Simulation summary

With DD-PBE0 on HSE06 geometries, we obtain for interstitial H next to interstitial H in h-BN (space group P63/mmc) (at the measured lattice, charge -1, spin 1/2, about C2h symmetry, nucleus: N with 3 B at 1.43 to 1.49 Å, 2.25 Å from the atom with the most spin, mean of 4 alike) (remark: this charge is never the stable one) an isotropic ¹⁴N hfcc of 6.27 MHz, a dipolar hyperfine coupling T of ¹⁴N (A∥ = A_iso + 2T) of 2.07 MHz, a C_Q(¹⁴N) of -0.36 MHz and a Voronoi atomic spin population ρ of 0.036 electrons.